Calculated properties

We ran DD-RSH-CAM on Ir_Sb in BiSbTe3 [P2/m, monoclinic] (alloy with ordered site occupancies) and found that its shortest Ir–Te bond length, q = 0 is 2.68 Å and its Ir off-site displacement, q = 0 is 0.26 Å.